Computed values

crystal & symmetry & case & method & work function [eV] & lab value \\
\hline
BaSi & Cmcm, No. 63 & (100) surface plane, 7.6 Å film & PBE+D3 & 3.08 & - \\
CoAuIn$_{4}$ & R$\bar{3}$m, No. 166 & (11$\bar{2}$0) surface plane, 6.8 Å film & DFT (PBE) & 4.24 & - \\
Hf$_{4}$ZnSn & C2/m, No. 12 & (010) surface plane, 7.3 Å film & DFT (PBE) & 3.69 & - \\
RhSn & P2$_{1}$3, No. 198 & (001) surface plane, 5.1 Å film & DFT-LDA & 4.66 & - \\
WMoGe2Si2 & Cm & (010) surface, 9.8 Å film & DFT (PBE) & 4.75 & - \\
W & Im-3m & (110) surface, 6.8 Å film & optB88-vdW & 5.04 & work function = 5.25 eV ((110) face, clean surface before Cs exposure) \\
Ge$_{4}$Si$_{3}$C & Cm, No. 8 & (010) surface plane, 7.5 Å film & DFT-LDA & 4.61 & - \\
YCI & - & Br substitutional on I (BrI) in a sheet, 1 in 8 & DFT (PBE) & 4.42 & - \\
RuPd$_{4}$AlI$_{2}$ & I4/mmm, No. 139 & isolated sheet, 1 layer & PBE+D3(BJ) & 4.71 & - \\
β-brass (CuZn) & Pm$\bar{3}$m, No. 221 & (110) surface plane, 6.3 Å film & DFT-LDA & 4.82 & - \\
Li$_{3}$In & Fm$\bar{3}$m, No. 225 & (110) surface plane, 4.7 Å film & DFT (PBE) & 3.13 & - \\
Zr$_{2}$Ag & I4/mmm, No. 139 & (001) surface plane, 6.0 Å film & r2SCAN meta-GGA & 3.66 & - \\